Simulation summary

Calculations on an F atom (bonded to Si, and to Ga of the surface; F-Si 1.92 Å, F-surface Ga 1.92 Å) of intact adsorbed SiF4 on bare (10$\bar{1}$0) face of GaN (coverage 1.01 per nm²) with HSE06 ΔSCF on r2SCAN+rVV10 geometries (remark: its lab check passed, but had no case like this; partly dissociated, with a bond stretched by over 18%) yield a BE(F 1s) relative to E$_{vac}$ of the surface prior to adsorption (single-line experimental calibration) of 690.50 eV.
Calculations on an F atom (bonded to Si; F-Si 1.63 Å) of intact adsorbed SiF4 on bare monoclinic HfO2(-111) (coverage 0.76 per nm²) with r2SCAN ΔSCF on r2SCAN+rVV10 geometries (remark: its lab check passed, but had no case like this; at best metastable, as a reacted form is lower) yield a BE(F 1s) relative to E$_{vac}$ of the surface prior to adsorption (single-line experimental calibration) of 690.72 eV.
Calculations on an F atom (in F6W; bonded to W; one of 2 alike) of reacted WF6 (split into F5W (on O and Zn) and F (on Zn)) on fluorinated wurtzite ZnO(10-10), with 11.9 F per nm² (coverage 0.75 per nm²) with HSE06 ΔSCF on r2SCAN+rVV10 geometries (remark: its lab check passed, but had no case like this; the surface is metastable, as it has a lower form; other products may be lower; less sure, as electrons probably drifted into a level that the hole pulls down) yield a BE(F 1s) relative to E$_{vac}$ of the surface prior to adsorption (single-line experimental calibration) of 692.26 eV.
With HSE06 ΔSCF on r2SCAN+rVV10 geometries, we obtain for an F atom (in C5H2F5O2; bonded to C, and to Al of the surface) of reacted hexafluoroacetylacetone (enol) (split into C5H2F5O2 (on Al and N) and F (on Al)) on bare (10$\bar{1}$0) face of AlN (coverage 1.08 per nm²) (remark: its lab check passed, but had no case like this; other products may be lower) a BE(F 1s) relative to E$_{vac}$ of the surface prior to adsorption (single-line experimental calibration) of 693.06 eV.